Crystal; Case; Method; Remark; Result
polycrystalline bcc W interconnect line with no liner; trench twice as deep as wide, 295 K, diffuse walls, grains as long as the conductor is wide; r²SCAN + a Boltzmann-Landauer line model; "not checked against measurements; some of the line model's inputs missed their lab checks"; "unit-length resistance of the line at a trench width of 8 nm 2510 Ω/μm; unit-length resistance of the line at a trench width of 10 nm 1330 Ω/μm; unit-length resistance of the line at a trench width of 15 nm 430 Ω/μm; unit-length resistance of the line at a trench width of 20 nm 197 Ω/μm; unit-length resistance of the line at a trench width of 50 nm 18.3 Ω/μm"
polycrystalline CsCl-prototype RhAl wire with a 1-nm nonconductive liner; trench twice as deep as wide, 295 K, diffuse walls, grains as long as the conductor is wide; PBEsol + a Boltzmann-Landauer line model; "not checked against measurements; some of the line model's inputs missed their lab checks; the grain boundaries' resistance may not be converged"; "unit-length resistance of the line at a trench width of 8 nm 10100 Ω/μm; unit-length resistance of the line at a trench width of 10 nm 4600 Ω/μm; unit-length resistance of the line at a trench width of 15 nm 1200 Ω/μm; unit-length resistance of the line at a trench width of 20 nm 486 Ω/μm; unit-length resistance of the line at a trench width of 50 nm 32.9 Ω/μm; unit-length resistance of the line at a trench width of 12 nm 2490 Ω/μm"